DFT results

Ag$_4$CdIn in F$\bar{4}$3m was studied in r²SCAN, where its volume equals 19.7 Å^3/atom.